Simulation summary

When RbCo<sub>2</sub>As<sub>2</sub> (I4/mmm) is calculated with r2SCAN, the imaginary dielectric function ε<sub>2</sub> (interband only) at 3 eV is 6.8 and the imaginary dielectric function ε<sub>2</sub> (interband only) at 5 eV is 6.3.